According to AM05, InSbSTe2 [Imm2] (on the lattice of BiSbSTe2) has a calculated band gap of 0.00 eV.
According to PBEsol, rhombohedral Al1 Lu1 O3 [R3m] (at the lattice parameters of BiAlO3) has an electron effective mass m* of 0.36 m_0.